DFT-r2SCAN run on Ti₂WC₃ (#164) finished: net magnetic moment = 0.0 μB/atom
DFT-r2SCAN run on La5NSe4 (P-1) finished: net magnetic moment = 0.0 μB/atom